{"compound": "amorphous HfO2 with 6.7 OH per nm²", "system": "C atom (in C4H10Al; bonded to 3 H and C; one of 2 alike) of the adsorbed product of the step O-H* + AlEt3 → O-AlEt2* + C2H6, coverage 0.84 per nm²", "method": "r2SCAN+rVV10", "remark": "one small patch, and a learned potential made the glass; the product may have lower forms", "C-H bond length (min) [angstrom]": 1.09, "d_max(C–H) [angstrom]": 1.10, "bond length d(C-C) [angstrom]": 1.54, "height h above the top non-H atom of the adsorbate-free slab [angstrom]": 2.1}
{"compound": "Co substituting for Si at the Σ9 (221)[1-10] symmetric tilt grain boundary in fluorite CoSi2", "system": "antisite on the Si sublattice, 2.3 Å from the boundary plane, areal density 1/1.27 nm⁻²", "method": "r²SCAN", "remark": "not checked against measurements; a lower, rearranged form isn't counted; the antisite atom relaxes over 1 Å off that site", "ΔE_seg from a substitutional site in bulk CoSi₂ (negative = attractive) [eV]": 0.02}
{"compound": "layered hexagonal (held flat) GaN with Sc on 25% of the cation sites", "system": "clamped to the wurtzite phase's (0001) plane at 0% biaxial strain, one quasi-random Ga36Sc12N48 cell", "method": "r²SCAN", "remark": "not checked against measurements", "cell length a [angstrom]": 3.273, "lattice parameter c [angstrom]": 4.939}
{"compound": "gas-phase EI fragmentation HfF₂ + e⁻ → [HfF]⁺ + F + 2e⁻", "method": "CCSD(T)//ωB97X-D3(BJ)", "remark": "not checked against measurements; the spin-orbit correction may lower a closed shell slightly too much", "thermochemical threshold Eth(0 K) [eV]": 14.02}
{"compound": "one Na adatom on free-standing monolayer 1T-PtSe₂ with one Pt vacancy", "system": "landing site when arriving from above, periodic 47-atom sheet", "method": "HSE06+rVV10 on r2SCAN+rVV10 geometries", "absolute HOMO level on the vacuum scale, atom side [eV]": -4.88, "E_LUMO − E_vac (atom side) [eV]": -4.26}
{"compound": "wz-AlN with a cation-site Ga concentration of 83.3%", "system": "0 GPa, Ga₄₀Al₈N₄₈ quasirandom supercell, single configuration, one polar domain", "method": "r2SCAN+rVV10", "electronic (clamped-ion) part of the piezoelectric coefficient e33 [C/m²]": -0.81, "internal-strain part of the piezoelectric stress constant e33 [C/m²]": 1.68, "clamped-ion elastic constant C33 [GPa]": 470}
{"compound": "pseudomorphic Nb film on W(110)", "method": "PBEsol", "remark": "the same calculation in r2SCAN+rVV10 missed its lab check on wetting; the program warned about an electronic state", "cohesive energy per atom of the first monolayer on the substrate, including film–substrate bonding, vs. free atoms (positive = bound) [eV]": 8.28}
{"compound": "the gas-phase dissociation AgCl(C2H4)⁺ → Ag(C2H4) + Cl⁺", "method": "ωB97M-V//ωB97X-D3(BJ)", "remark": "not checked against measurements", "ΔE_diss(0 K) [eV]": 7.87}
{"compound": "calcium- and tantalum-codoped wurtzite AlN, with 4.17% and 2.08% of cation sites occupied, respectively", "system": "cell and ions relaxed to zero stress, single Al₄₅Ca₂TaN₄₈ SQS cell", "method": "r2SCAN+rVV10", "remark": "this method missed its lab check", "in-plane optical dielectric constant (perpendicular to c)": 4.36, "electronic contribution-only relative permittivity ε∞,33, 3 ∥ c": 4.57}
{"compound": "gas-phase dissociation Si(NEt2)(OMe)2⁺ → Si(OMe)2 + NEt2⁺ (rearranged)", "method": "ωB97M-V//ωB97X-D3(BJ)", "remark": "not checked against measurements", "ΔE_diss(0 K) [eV]": 1.43}
{"compound": "SiH2Cl adsorbed on Ru(0001)", "method": "rev-vdW-DF2", "remark": "some starts fell apart, so it may be short-lived", "shortest Si–Ru bond length between adsorbate and surface [angstrom]": 2.33, "shortest H–Ru bond length between adsorbate and surface [angstrom]": 1.69, "length of the Si–H bond in the adsorbed state [angstrom]": 1.86, "length of the Si–Cl bond in the adsorbed state [angstrom]": 2.06}
{"compound": "the gas-phase reaction GaMe2(OMe) → GaMe(OMe) + Me", "method": "ωB97M-V//PBE0-D3(BJ)", "remark": "not checked against measurements", "bond dissociation energy at 298 K (as an enthalpy) [kJ/mol]": 314.5, "ΔG_rxn at 298 K and 1 bar [kJ/mol]": 268, "ΔG_rxn at 500 K and 1 bar [kJ/mol]": 235, "ΔG_rxn at 700 K and 1 bar [kJ/mol]": 203}
{"compound": "hydroxylated m-ZrO₂(-111) slab carrying 4.5 bridging OH per nm²", "system": "reaction [C5H13O2Si]* + Ru(EtCp)2 → EtCp* + [C5H13O2Si]Ru(EtCp)* (Ru(EtCp)2 = bis(ethylcyclopentadienyl)ruthenium) at a full inhibitor layer of trimethoxy(propyl)silane (bound by Si(nPr)(OMe)3 + H* → SiC5H13O2* + CH4O; 2.3 per nm²), lateral cell area: 1.33 nm²", "method": "r2SCAN+rVV10", "remark": "not checked against measurements; from a constrained structure, not a true saddle", "transition-state energy relative to the separated reactants [eV]": 4.57, "Ea from the adsorbed state [eV]": 5.26}
{"compound": "zinc-blende BP", "space_group": "F-43m", "system": "Mo on B's site", "method": "HSE06", "FWHM at room temperature of the luminescence from electron capture by a centre of charge +1 [eV]": 0.23}
{"compound": "amorphous SiO2 with 4.1 OH per nm²", "system": "reaction [C5H9O2]* + Mo(CO)6 → [C5H9O2]Mo(CO)5* + CO at a full inhibitor layer of pivalic acid (bound by tBuCOOH + OH* → C5H9O2* + H2O; 2.8 per nm²), 1.45 nm² cell, gas at 10 Pa", "method": "transition-state theory on ωB97M-V//r2SCAN+rVV10", "remark": "not checked against measurements; one patch of a glass that a learned potential made; the slab has a lower form; with estimated vibrations", "log₁₀ of the net reaction rate per surface site (s⁻¹) at 150 °C, side reactions ignored": -10.3, "log₁₀ of the net reaction rate per surface site (s⁻¹) at 250 °C, side reactions ignored": -8.3, "log₁₀ of the net reaction rate per surface site (s⁻¹) at 350 °C, side reactions ignored": -6.9}
{"compound": "gas-phase reaction Ru(EtCp)(dmpd) → Ru(EtCp) + dmpd", "system": "dmpd: 2,4-dimethylpentadienyl", "method": "CCSD(T)//PBE0-D3(BJ)", "remark": "not checked against measurements", "bond dissociation energy at 298 K (as an enthalpy) [kJ/mol]": 541.7}
{"compound": "rutile TiO₂/SiO₂ (101) superlattice", "system": "P21/c, 2:1 cation planes per period, zero-stress geometry, ideal rutile frame, monodomain, fixed strain, 0 K", "method": "r2SCAN+rVV10 with PBEsol's Born charges and ε∞", "remark": "this method missed its lab check; undoped rutile TiO2 comes out much too soft", "out-of-plane dielectric constant between fields of ±1 MV/cm": 39.6, "field-induced out-of-plane polarization at 1 MV/cm [μC cm⁻²]": 3.41, "energy-storage density W at E = 1 MV/cm (E ⊥ layers) [J/cm³]": 1.70}
{"compound": "surface reaction CCHCHC(ads) + O(ads) → CCHCC(ads) + OH(ads) on Mo(110)", "method": "harmonic transition-state theory on rev-vdW-DF2", "remark": "this method missed its lab check on barriers", "log10 of the forward rate constant in site⁻¹ s⁻¹ at 200 °C and unit coverages": -9.3, "log10 of the forward rate constant in site⁻¹ s⁻¹ at 300 °C and unit coverages": -5.4, "log10 of the forward rate constant in site⁻¹ s⁻¹ at 400 °C and unit coverages": -2.6, "log10 of the reverse rate coefficient in s⁻¹ per surface site at 300 °C, for unit coverages of the reacting species": 3.9}
{"compound": "CF₃C(O)₂CHC(CF₃)O(a) → CHC(CF₃)O(a) + CF₃C(O)O(a) on the iridium (211) surface", "method": "harmonic transition-state theory on optB88-vdW//rev-vdW-DF2", "remark": "the same calculation in rev-vdW-DF2 missed its lab check on barriers", "decadic logarithm of the forward rate coefficient in s⁻¹ at 200 °C": 9.2, "decadic logarithm of the forward rate coefficient in s⁻¹ at 300 °C": 9.9, "decadic logarithm of the forward rate coefficient in s⁻¹ at 400 °C": 10.4, "log10 of the reverse rate coefficient in s⁻¹ per surface site at 300 °C, for unit coverages of the reacting species": -3.1}
{"compound": "a bilayer of MoSSe (Se-Mo-S from the bottom) on MoSSe (S-Mo-Se from the bottom) sliding from AbA BcB to AbA CaC stacking", "system": "sites lettered from the bottom, anions in capitals", "method": "r2SCAN+rVV10", "remark": "not checked against measurements", "areal sliding energy barrier [meV/Å²]": 1.458, "critical shear stress for interlayer sliding [MPa]": 393, "2D elastic tensor component C11 of one layer [N/m]": 132.2, "2D elastic tensor component C12 of one layer [N/m]": 31.5}
{"compound": "amorphous phase of ZrSiO₄", "system": "reaction Zr-O + H2O → Zr-OH + H-O of one molecule with one Zr-O bond, at one 2.02 Å bond selected for low product energy, attacked Zr coordinated by 6 O, leaving O by 3 Zr, Zr–O–Zr angles of 92° and 159° to the breaking bond", "method": "transition-state theory on r2SCAN+rVV10", "remark": "not checked against measurements; a learned potential made the glass; other bonds change too; includes the molecule's move from another atom, where it may react more easily; rough, as the saddle's unstable mode wasn't resolved; the attacked bond doesn't fully break; a higher saddle may lie on the way; no tunnelling or back reaction", "log10 of the attempt frequency in s⁻¹ at 25 °C, including the zero-point energy factor": 12.8, "log10 of the attempt frequency in s⁻¹ at 400 °C, including the zero-point energy factor": 12.6, "log10 of the attempt frequency in s⁻¹ at 900 °C, including the zero-point energy factor": 12.5}
{"compound": "dissociation of adsorbed SiF₂ into adsorbed SiF and adsorbed F on the Si-terminated (021) surface of C49-TiSi₂ (indexed with a < c < b)", "method": "harmonic transition-state theory on rev-vdW-DF2", "remark": "this method missed its lab check on barriers", "decadic logarithm of the forward rate coefficient in s⁻¹ at 200 °C": 4.9, "decadic logarithm of the forward rate coefficient in s⁻¹ at 300 °C": 6.3, "decadic logarithm of the forward rate coefficient in s⁻¹ at 400 °C": 7.2, "log10 of the reverse rate coefficient in s⁻¹ per surface site at 300 °C, for unit coverages of the reacting species": 5.2, "reactive sticking coefficient at 300 °C (log10)": 0.0}
{"compound": "single Cu self-adatom on Cu(111) under 1.5% biaxial tension", "method": "r2SCAN+rVV10", "nearest-neighbour distance to Cu at the saddle point for the most facile hop [angstrom]": 2.29, "perpendicular height at the transition state for the most favourable hop, referenced to the clean surface's highest atom [angstrom]": 1.78, "net Bader charge at the saddle point of the lowest-energy hopping path [e]": 0.03, "magnitude of the adatom's Hirshfeld magnetic moment (spin only) at the easiest hop's transition state [μB]": 0.00}
{"compound": "bare (110) face of tungsten", "system": "inhibitor layer of butylsilane (bound by SiH3(nBu) → SiC4H11* + ½ H2), lateral cell area: 1.48 nm²", "method": "rev-vdW-DF2//r2SCAN+rVV10", "remark": "r2SCAN+rVV10 missed its lab check on layers' densities and losses; a denser layer of further products may form", "incremental reaction energy per molecule from 4 to 4.7 molecules per nm² [eV]": -1.85}